Simulation summary

| Compound | Symmetry | Functional | Result |
|---|---|---|---|
| SnHfK2S4 | P2/m, monoclinic | r2SCAN+rVV10 shifted to the HSE06 gap | refractive index at long wavelengths 2.71; electronic permittivity 7.37; refractive index at 589 nm 3.40; birefringence at long wavelengths 0.702; birefringence at 589 nm 1.869; onset of direct absorption at 1 per μm 1.70 eV |
| C16H16N4O3 | P-1 | r2SCAN+rVV10 shifted to the HSE06 gap | refractive index at long wavelengths 1.93; electronic permittivity 3.72; refractive index at 589 nm 2.20; birefringence at long wavelengths 0.839; birefringence at 589 nm 1.377; onset of direct absorption at 1 per μm 2.67 eV |
| NpHCl6 | P-1, triclinic | r2SCAN+rVV10 shifted to the HSE06 gap | refractive index at long wavelengths 1.90; electronic permittivity 3.61; refractive index at 589 nm 1.97; birefringence at long wavelengths 0.268; birefringence at 589 nm 0.313; Abbe number 16 |
| Sr6Se5 | C2/m, monoclinic | r2SCAN+rVV10 shifted to the HSE06 gap | refractive index at long wavelengths 2.53; electronic permittivity 6.42; refractive index at 589 nm 2.14; birefringence at long wavelengths 0.015; birefringence at 589 nm 0.352; onset of direct absorption at 1 per μm 0.92 eV |